Q: What does SevenNet-l3i5 (machine-learned potential) give for RbLiZnTe2 (P3m1, No. 156)?
A: The C44 is 10.36 GPa, the VRH Poisson's ratio is 0.302, the longitudinal sound velocity vl (polycrystalline) is 2.911 km/s, the speed of sound (shear waves, polycrystal) is 1.549 km/s and the elastic-constant Debye temperature TD is 162.6 K.